Q: What does HISS give for the (11-20) face of yttrium selenide fluoride in P63/mmc (5.9 Å slab) (remark: doubtful: it includes the strain energy of another functional's geometry)?
A: The surface energy is 0.8 J/m2.

Task: estimate the LDA result for Sn substituting for Fe (next to 8 Fe) in Fe11Si5 in Pm-3m (9.09% Sn).
Answer: density of states within about 0.4 eV of the Fermi level 0.672 states/eV per atom, spin polarisation near the Fermi level 28.40 %, net spin moment of the cell 8.407 μB and largest spin moment on one atom 2.834 μB

Q: What does PBEsol give for TmMn2Ge2 in I4/mmm?
A: The theoretical band gap is 0.0 eV.

Q: What does PBEsol give for HfNbPdTi in P4mm?
A: The density of states within about 0.2 eV of the Fermi level is 0.836 states/eV per atom, the mean Fermi velocity is 3.887 10⁵ m/s, the shear modulus (Hill average) is 52.29 GPa, the Young's modulus (Hill average) is 141.0 GPa, the elastic constant C11 is 200.8 GPa and the elastic constant C12 is 148.7 GPa.

Q: What does MACE-MPA-0 (machine-learned potential) give for La3NiSn in P63/mmc?
A: The bulk modulus is 32 GPa.

Q: What does PBEsol give for a Bi_V center in As2Rb2V in Ibam (1 of 6 replaced) (remark: doubtful: it relaxed to a cell whose proportions differ from the given one's by over 8%)?
A: The theoretical gap between filled and empty levels is 0.196 eV.

Task: estimate the rev-vdW-DF2 result for a V_Pt⁰ center (next to 10 Pt and 2 Rh) in Pt7Rh2 in P-31m (Rh-rich limit, 27-atom supercell) (remark: doubtful: it includes the strain energy of another functional's geometry).
Answer: formation energy 0.9 eV

Task: estimate the HSE06 result for NiPt5 in Cmmm.
Answer: net magnetic moment 0.4 μB/atom

Task: estimate the HSE06 result for the (11-20) face of F6KLiRh in P312 (10.5 Å slab).
Answer: net magnetic moment 0.1 μB/atom

Task: estimate the LDA result for a nanosheet of cadmium diiodide in P-3m1 (thickness of 2 layers).
Answer: electron affinity 4.1 eV

Q: What does MACE-MPA-0 (machine-learned potential) give for the (100) face of CoRh2Se6 in C2/m (9.1 Å slab)?
A: The surface energy is 0.5 J/m2.

Q: What does OFR2 give for a La_i⁰ center in AgBiLa2 in P4/mmm (vs. pure elements, 32 atoms/cell) (remark: doubtful: it includes the strain energy of another functional's geometry)?
A: The formation energy is 1.4 eV.

Task: estimate the HLE17 result for the (110) face of HfRhRuZr in F-43m (6.9 Å slab).
Answer: work function 4.5 eV

Q: What does PBEsol give for a Zn_Cu center (site 2 of 2) in Cu4NiS7Si2 in P1 (1 of 8 replaced)?
A: The density of states within about 0.4 eV of the Fermi level is 0.393 states/eV per atom, the spin polarisation near the Fermi level is -26.78 %, the net spin moment of the cell is 2.651 μB and the largest spin moment on one atom is 0.740 μB.

Q: What does PBEsol give for the (100) face of FeGeSc in I4/mmm (7.8 Å slab)?
A: The net magnetic moment is 0.3 μB/atom.

Q: What does HSE06 give for the (11-20) face of KO2Y in P63/mmc (5.1 Å slab)?
A: The ionization energy is 3.7 eV.

Task: estimate the HSE06 result for the (100) face of AgSi2SrZn in I-4m2 (4.3 Å slab) (remark: doubtful).
Answer: density of states within about 0.2 eV of the Fermi level 0.275 states/eV per atom

Q: What does PET-OMat-S (machine-learned potential) give for Cs2FeF6 in P-3m1?
A: The lowest optical phonon at the zone centre (negative if imaginary) is -127.8 cm⁻¹.

Task: estimate the LDA+U result for Np2OS in P4/mmm.
Answer: density of states within about 0.4 eV of the Fermi level 0.688 states/eV per atom, spin polarisation near the Fermi level 52.58 %, largest spin moment on one atom 3.639 μB and energy of mixing from NpS and NpO in the Fm-3m structure -47.17 meV/atom

Q: What does HSEsol give for a Na_Ca center (next to 8 Ge and 4 Pt) in Ca2Ge3Pt in P6/mmm (1 of 8 replaced)?
A: The density of states within about 0.4 eV of the Fermi level is 0.223 states/eV per atom.

Q: What does HSE06 give for AlCu11 in P-62m?
A: The density of states within about 0.4 eV of the Fermi level is 0.231 states/eV per atom.

Q: What does HSE03 give for the (100) face of Cl2Cs2F4Rh in I4/mmm (6.9 Å slab)?
A: The ionization energy is 7.4 eV.

Q: What does r2SCAN give for the (110) surface of MnNi2Al3 in P4/mmm (4.0 Å film)?
A: The work function is 4.7 eV.

Task: estimate the HSE06 result for Re substituting for Hg in Cu2HgSiS4 in Pmn21 (1 in 4).
Answer: lattice constant a 7.516 Å, lattice constant b 6.544 Å, lattice constant c 6.226 Å, mean distance from the doped site to its 4 nearest neighbours 2.351 Å and change in volume per atom -2.081 %